Computed values

Ba3PdO4 (Pmmm), start: r²SCAN
functional: G0W0@r²SCAN
minimum direct band gap Eg (G0W0 on r2SCAN): 2.27 eV
direct QP gap minus fundamental QP gap (G_0W_0 from r2SCAN): 0.45 eV

Mg2MnF6 (P-31m)
functional: r²SCAN+U
V/N: 11 Å³ per atom

Mg3B4F2 (P-3m1)
functional: vdW-DF3-opt2
density: 2.74 g cm⁻³
density of states at the Fermi energy: 0.173 per eV per atom

K7Mg7H8F13 (P-4m2)
functional: TASK
calculated TASK band gap indirectness (E_dir − Eg): 0.71 eV

Y3Zn2Al2Ge4As (R3m)
functional: r²SCAN
magnetic moment: 0.0 μ_B/atom

Zn4Sb2Te3 (P-4m2)
functional: r²SCAN+rVV10
density: 5.50 g cm⁻³
energy above the convex hull of competing phases: 45 meV/atom
atomization energy per atom: 2.53 eV atom⁻¹

MnGeO4 (Cmmm), temperature: 300
functional: Boltzmann equation in r²SCAN
mean relative phonon linewidth at 300 K (BTE, r2SCAN): 0.80 %
Wigner coherence term as a fraction of the total lattice thermal conductivity at 300 K (r2SCAN, Boltzmann transport): 0.61 %

Li2Cu5Zn5 (P3m1)
functional: r²SCAN, for the best-conducting or the mean polarisation
energy ħω_pl of the lowest plasma resonance (highest-conductivity or mean polarisation): 12.90 eV